DFT results

compound & case & theory & remark & quadrupole coupling C_Q of ⁷¹Ga [MHz] \\
\hline
low-density a-InGaZnO$_{4}$ (ρ = 4.75 g/cm³) & Ga atom (bonded to 4 O; 3.21 Å from the defect) at an O vacancy holding one H (charge -1; as H on metal; the missing O was bonded to 2 In and 1 Ga; nearest metals Ga at 1.7 Å, In at 2.6 Å, Ga at 3.2 Å, Zn at 3.3 Å and In at 3.5 Å) & HSE06 on r2SCAN geometries & such values missed their lab check; a learned potential made the glass; it may ionize in a larger cell; metals trap two of the electrons, and in HSE06 such forms are almost never as stable as charge +1; the sign means little, as η is near 1 & 9.5 \\